We ran HSE06 on a V_O–2F complex near the a-Al2O3/β-Ga2O3(-201) interface (1.1 Å inside β-phase Ga2O3 from interface #1) (remark: one site in one model; shallow levels aren't counted; includes a wider rearrangement of the stack) and found that its stable charge with the Fermi level at the VBM of β-Ga2O3 is 2 e and its stable defect charge with Fermi energy at the conduction band bottom of β-Ga2O3 is 0.00 e. When a near-interfacial V_O center in the SiO2 (amorphous)/β-Ga2O3(-201) stack (β-Ga2O3 side of interface 2, 3.8 Å deep, site bound to 3 Ga atoms) is calculated with TASK (remark: one site in one model; shallow levels aren't counted), the stable charge with the Fermi level at the VBM of β-Ga2O3 is 2 e and the stable defect charge with Fermi energy at the conduction band bottom of β-Ga2O3 is 0.00 e.